Calculated properties

With a mean-field microkinetic model on rev-vdW-DF2 (worse than guessing on published processes), we obtain for thermal ALD of Mo3Si on Si-terminated Mo3Si(110) from Mo((CH3)3CN)2(N(CH3)2)2, then SiH2I2 (doses: 10 Pa for 2 s then 100 Pa for 10 s, with 5 s purges) (remark: this model missed its lab check; growth from the precursor alone may be false; the model has no sink for the precursor's carbon, so any that stays limits growth; some by-products' volatility is assumed; saturation is unsure, as dense layers rebuild the surface; no growth of Mo3Si, with solid Si3N4 favoured; that may be false, as this functional puts deposition too far uphill) a net GPC (Mo, 100 °C) of 0.00 atoms/nm² and a net GPC (Si, 100 °C) of 0.00 atoms/nm².

Calculations on O diffusion into the Al-terminated Al₃Ti(110) surface (O areal density 1.4 nm⁻², from the energetically preferred site in the top 2.15 Å to that 2.15–5 Å below the surface) with rev-vdW-DF2 (remark: not checked against measurements) yield an overall activation energy (no ZPE) of 0.44 eV, a zero-point energy (ZPE) contribution to the activation barrier of 0 eV and a pre-exponential factor at 300 °C of 4.4e+12 s⁻¹.

With ωB97M-V/C-PCM//B3LYP-D4 with no outer waters, we obtain for the aqueous-phase ligand substitution step [Sn(OH)₆]²⁻ + HF ⇄ [SnF(OH)₅]²⁻ + H₂O (remark: not checked against measurements, and ωB97M-V/SMD's mean absolute error on binding constants is 8.1 log units) a base-10 logarithm of the equilibrium constant at 25 °C of 12.2.

Calculations on Cr at an interstitial site in gallium(III) arsenide with r2SCAN yield a Bader charge of the Cr atom in charge state +1 of 0.76 e.

With r2SCAN, we obtain for the bcc Mo(110) / fluorite PtAl2(110) junction (from bottom to top, interface supercell of 14:4 surface cells, strain no more than 2.5%, close-packed rows 14° off those of the crystal before) (remark: an idealized interface) a d_int between the lower Mo and the upper PtAl₂ of 2.32 Å, a minimum Mo-Al interatomic distance, lower Mo to upper PtAl₂ of 2.54 Å and a minimum Mo-Pt interatomic distance, lower Mo to upper PtAl₂ of 2.68 Å.

Calculations on a 3-atom Rh cluster on bare Ge(100), with buckled dimers (p(2×2)) (lowest form found, including any reaction with the surface) with r2SCAN+rVV10 (remark: this method missed its lab check; may include a change of the surface itself; an atom lies within the surface; it reacts with the surface, and a lower structure may well be missing) yield an excess energy per atom relative to the bulk metal of 0.30 eV and a binding energy per atom relative to free atoms (positive = bound) of 5.48 eV.

Calculations on the reaction [C6H5N]H* + HfCl4 → [C6H5N]HfCl3* + HCl at a full inhibitor layer of aniline (bound by aniline + OH* → C6H6N* + H2O; 2.3 per nm²) on m-ZrO₂(1̄11) hydroxylated with 4.5 bridging OH nm⁻² (lateral cell area: 1.33 nm²) with optB88-vdW//r2SCAN+rVV10 (remark: not checked against measurements) yield an energy of the separated products relative to the separated reactants of -0.79 eV.

Calculations on a single N-for-O substitution in an amorphous oxide with cation composition In:Ga:Zn = 4:1:1 (O site originally coordinated by three In atoms at 2.08, 2.12 and 2.13 Å) with HSE06 (remark: a learned potential made the glass; not checked against measurements, and a related check on crystals missed; the RPA puts such levels lower in energy; one site in one model) yield a (+1/−1) level's depth below the conduction band minimum of 0.09 eV.

Calculations on the etch step (*O)Si(OH)3 + HF(g) → *OH + SiF(OH)3(g) (HF breaking the last Si-O back bond; once the site has reacted with 1 H2O) on (0001)-oriented α-quartz (SiO₂) with 9.7 × 10¹⁴ geminal surface hydroxyls per cm² (periodic slab with a lateral area of 1.44 nm²) with transition-state theory on HSE06-D3(BJ)//r2SCAN+rVV10 with a CCSD(T) cluster correction (remark: r2SCAN+rVV10 missed its lab check on barriers) yield a decadic logarithm of the barrier-crossing frequency per vacant site in s⁻¹ from the gas at 1 Torr and 25 °C of -16.2, a decadic logarithm of the barrier-crossing frequency per vacant site in s⁻¹ from the gas at 1 Torr and 250 °C of -8.4, a decadic logarithm of the barrier-crossing frequency per vacant site in s⁻¹ from the gas at 1 Torr and 600 °C of -4.1, a log10(k/s⁻¹) for barrier crossing from the adsorbed state at 25 °C of -9.9 and a log10(k/s⁻¹) for barrier crossing from the adsorbed state at 250 °C of -0.6.

With transition-state theory on r2SCAN-D4//PBE0-D3(BJ), we obtain for the gas-phase reaction Rh(acnac)3 + H2 → RhH(acnac)2 + Hacnac (acnac: 4-methylamino-3-penten-2-onato) (remark: not checked against measurements; oxidative addition wasn't searched) a log10 of the effective first-order rate constant in s⁻¹ for 100 Pa of coreactant at 200 °C of -14.9, a log10 of the effective first-order rate constant in s⁻¹ for 100 Pa of coreactant at 300 °C of -11.5 and a log10 of the effective first-order rate constant in s⁻¹ for 100 Pa of coreactant at 400 °C of -9.0.

With r2SCAN, we obtain for a Ga atom (bonded to 5 O; 2.14 Å from the defect) at an O vacancy holding one H (charge +1; as H on metal; the missing O was bonded to 3 Ga; nearest metals Ga at 1.6 Å, Ga at 2.1 Å, Ga at 2.7 Å, Ga at 2.8 Å and In at 3.3 Å) in amorphous InGaZnO₄ cooled from the melt at 3 K/ps (remark: not checked against measurements; a learned potential made the glass; includes a lasting rearrangement of the glass; without the cell's charged background, about 0.2 eV higher per unit of positive charge; with the core hole its sign may differ) a Ga 1s BE shift (initial state only) vs. mean Ga BE of the defect-free film of 0.14 eV and an initial-state Ga 1s core-level binding energy shift relative to the same atom in the defect-free structure of 0.05 eV.

Calculations on splitting of Al(C₂H₅)₂F* into Al(C₂H₅)F* + C₂H₅* on the mixed aluminum/iridium-terminated IrAl(110) surface with r2SCAN+rVV10//rev-vdW-DF2 (remark: the same calculation in rev-vdW-DF2 missed its lab check) yield an activation energy from the adsorbed reactant of 0.16 eV and a transition-state energy relative to the gas-phase reactant of -2.47 eV.

Calculations on gallium(III) nitride in No. 186 (wurtzite phase, under pure shear stress on the (101̄1) plane in the [1̄21̄0] direction) with r2SCAN yield a lowest Christoffel eigenvalue ρv² over all propagation directions at 28% shear strain of 21.8 GPa.

With scalar-relativistic PBE0, we obtain for an isolated P⁰–Ni⁰ atom pair (lowest state found, impact parameter b = 0, vs. E_cm) (remark: not checked against measurements) an apsis of the collision at 1000 eV of 0.4656 Å and an apsis of the collision at 3000 eV of 0.3116 Å.

With transition-state theory on optB88-vdW//r2SCAN+rVV10, we obtain for MoO2Cl2 adsorbed on a full inhibitor layer of (dimethylamino)trimethylsilane (bound by SiMe3(NMe2) → SiC5H14N* + ½ H2; 1.9 per nm²) on clean ruthenium (0001) surface (1.57 nm² surface unit cell, gas-phase pressure of 10 Pa) (remark: not checked against measurements; it binds more strongly between the inhibitors; with estimated vibrations) a log10 of the equilibrium fractional coverage by the intact molecule at 400 °C, ignoring reactions of -6.9.

With scalar-relativistic r2SCAN, we obtain for an isolated Tl⁰–Bi⁰ atom pair (lowest electronic state found, classical scattering, repulsive part of the potential, Tl projectile on a stationary Bi target, lab-frame energy) (remark: not checked against measurements) a cross-section for nuclear stopping at an energy of 198 eV of 627 eV Å², a cross-section for nuclear stopping at an energy of 593 eV of 1270 eV Å², a cross-section for nuclear stopping at an energy of 1978 eV of 2520 eV Å² and a cross-section for nuclear stopping at an energy of 5934 eV of 4340 eV Å².

Calculations on Ga on In's site at the intrinsic stacking fault on (111) in InAs in F-43m (charge 0) with PBEsol on rescaled r2SCAN geometries (VASP) (remark: not checked against measurements) yield an E_seg at the site nearest the fault plane, negative for binding of 0.017 eV and an E_seg at the most stable site near the fault, negative for binding of 0.000 eV.

With harmonic transition-state theory on rev-vdW-DF2, we obtain for the reaction TiBr4* + SiCl3* → TiBr3* + SiBrCl3* on Si-terminated C49-TiSi2(021) (axes a < c < b) (remark: this method missed its lab check on barriers; the surface itself rearranges; the path may rise further; only an estimate, as no saddle converged; further bonds break past the saddle) a lg(k_rev/s⁻¹) at 300 °C, site-normalised, unit coverages of 11.7.

Calculations on an O atom (bonded to 1 In and 2 Ga; 3.08 Å from the defect) at interstitial H (charge +1; as a hydroxyl; nearest metals Ga at 2.4 Å, Zn at 2.8 Å, In at 2.8 Å, In at 3.4 Å and In at 3.5 Å) in amorphous InGaZnO_x (In/Ga/Zn molar ratio 2/3/1) with r2SCAN (remark: such values missed their lab check; a learned potential made the glass) yield a ¹⁷O C_Q of 4.89 MHz and an electric field gradient asymmetry parameter of 0.11.

With PBE0-D3(BJ), we obtain for the gas-phase reaction CuCl(CO) → CuCl + CO a Cu-C bond distance to the departing ligand in the reactant complex of 1.782 Å, a summed Wiberg-Mayer bond order to the departing ligand of 0.65, a compliance-based force constant of the bond that breaks of 256 N/m, a Σq_Bader over the atoms of the leaving ligand, reactant state of -0.02 e and a vertical electronic dissociation energy (unrelaxed fragments) of 182 kJ mol⁻¹.

Calculations on aqueous complex formation ([Ru(H₂O)₆]^2+ + C₃H₂O₄^2- = [Ru(C₃H₂O₄)(H₂O)₄] + 2 H₂O) (ligand, in any protonation state: malonate) with ωB97M-V/SMD//B3LYP-D4 with 12 explicit outer waters plus a DLPNO-CCSD(T) correction found without them (remark: the same calculation in ωB97M-V/SMD missed its lab check; the method's mean absolute error on like measurements is 2.3 log units; a structure keeps a stray imaginary mode) yield a lg K for complex formation at 25 °C of 10.3.

With HSE06 on r2SCAN geometries, we obtain for an In atom (bonded to 6 O at 2.13 to 2.26 Å) in amorphous InGaZnO_x (In/Ga/Zn molar ratio 2/1/2) (defect-free, melt-quenched sample 3) (remark: such values missed their lab check, which had only other elements; a learned potential made the glass) a C_Q(¹¹⁵In) of -198 MHz.

Calculations on O-deficient site (V_O) with 2 F added, close to the a-HfO₂/a-InGaZnO₄ interface (2.4 Å from interface 1 on the amorphous InGaZnO₄ side) with HSE06 (remark: one site in one model) yield a net spin magnetic moment in charge state 0 of 0.00 μB.

Calculations on the bond-breaking step that turns adsorbed SiClF into adsorbed SiCl plus fluorine adatom on Si/Ti-terminated Ti₅Si₃(0001) with harmonic transition-state theory on RPBE//rev-vdW-DF2 (remark: its magnetic state may differ from rev-vdW-DF2's; the program warned about an electronic state; the barrier may be too low, as DFT didn't follow the whole path) yield a lg(k_rev/s⁻¹) at 300 °C, site-normalised, unit coverages of 5.6.

Calculations on an extra Zn atom in amorphous Ti42C17N41 (relaxed from the largest voids, mean over sites) with RPBE on r2SCAN geometries (remark: the same calculation in r2SCAN missed its lab check; a learned potential made the glass; single hops understate the barrier to diffusion) yield a min E_m (single hop) of 0.79 eV and a saddle-point energy of the lowest-barrier hop relative to bulk Zn of 1.57 eV.

With HISS, we obtain for Cl_O in amorphous In-Ga oxide (In:Ga = 2:1) (site-averaged, Fermi level at the conduction band minimum (n-type limit), ½Cl₂ and ½O₂ references) (remark: a learned potential made the glass; not checked against measurements; some sites trap no further electrons) an E^f (q = +1) of 2.36 eV.

With PBE0-D3(BJ) on r2SCAN+rVV10 geometries, we obtain for the reaction Si-O + HF → Si-F + H-O of one molecule with one Si-O bond in amorphous Hf₂Si₂O₅N₂ network (at one 1.6 Å bond picked for a low transition state, with the attacked Si bonded to 3 O and 1 N, and the leaving O to 1 Si and 1 Hf at an angle of 137° to the bond) (remark: the same calculation in r2SCAN+rVV10 missed its lab check on reaction energies; a learned potential made the glass; other bonds change too; the search is unsure in glasses with a metal; the attacked bond doesn't fully break) a reaction energy ΔE referenced to the isolated molecule and the bare glass, negative if favorable of -0.68 eV.

With optB88-vdW//rev-vdW-DF2, we obtain for the formation of Ta(NH)I* and HI* from Ta(NH)I₂* and H* on the nitrogen-terminated (101̄1) facet of ε-TaN (remark: this method puts whole depositions too far uphill) a Δ_rE for separately adsorbed species of 2.45 eV.

With RPBE, we obtain for an individual Cu ad-atom on Cu(100) whose topmost layer has one in four atoms replaced by Ta (remark: the same calculation in r2SCAN+rVV10 missed its lab check on metal adatoms; the adatom is partly embedded, or the surface buckles under it; the added element's arrangement is assumed) an adatom adsorption energy E_ads (gas-phase atom as zero, negative if bound) of -3.650 eV.

With TASK on r2SCAN geometries, we obtain for InAs (F-43m) with Mg on 3.12% of the In sites (5.6×10²⁰ cm⁻³) (periodic array of neutral dopants, at the undoped r2SCAN+rVV10 lattice, no spin-orbit coupling) (remark: the same calculation in HSE06 missed its lab check) an absorption-edge blueshift of 0.444 eV, a free-hole optical mass m_opt of 0.476 m₀ and a bare plasma energy of 1.27 eV.

Calculations on the gas-phase dissociation SiMe2(iBu) → SiMe(iBu) + CH3 with B2GP-PLYP-D3(BJ)//ωB97X-D3(BJ) (remark: not checked against measurements) yield an energy required to break the bond at T = 0 K of 2.67 eV.

Calculations on the polar dissociation InOBr + e⁻ → Br⁻ + InO⁺ (weakly associated fragments) + e⁻ in the gas phase with r2SCAN-D4//ωB97X-D3(BJ) (remark: not checked against measurements) yield a 0 K thermochemical threshold energy of 8.69 eV.